- BP (F-43m) at a substitutional Ge doping level of 6.7×10²⁰ cm⁻³ (B-site dopant fraction x = 1.56%), periodic dopants in charge state q = 0, undoped lattice parameters from r2SCAN, w/o SOC: r²SCAN (remark: not checked against measurements) Fermi energy measured from the bottom of the conduction band in the dopant-free host with as many added electrons and a uniform neutralizing background 0.193 eV
- Si vacancy with added 4 H near the interface of amorphous SiO2 on amorphous InGaZnO4, at a depth of 1.8 Å in amorphous SiO2 from interface 1: HISS (remark: one site in one model; the same calculation in HSE06 missed its lab check) +1/0 trap level above the valence band edge of amorphous InGaZnO4 1.30 eV
- inward boron diffusion at ZrSi2(021) (Si-terminated), lattice constants c < a < b, 1.6 B atoms/nm², from the most stable on-surface site down to the most stable site within 2.58 Å of the surface: BEEF-vdW on rescaled rev-vdW-DF2 geometries (remark: not checked against measurements; the saddle leads to a state with a displaced host atom) overall activation barrier E_a (not ZPE-corrected) 1.27 eV
- SiO2 (amorphous, surface OH: 4.1 nm⁻²), band of the rock of CH3 bonded to N (mixed with the rock of CH3 bonded to C; the higher in wavenumber of 2 such; 2 modes per cell) at the reacting site before the step (O)2Hf(NEtMe)2* + H2O → (O)2Hf(NEtMe)(OH)* + HNEtMe (earlier: Hf(NEtMe)4 binds at O-H and loses NEtMe as HNEtMe, then the grafted group loses NEtMe as HNEtMe to another O-H), slab model with a cell area of 1.5 nm²: GGA-PBEsol (remark: not checked against measurements; one small patch, and a learned potential made the glass; rough, from few k-points) per-cell infrared absorption intensity summed over x and y in the surface plane 67 km/mol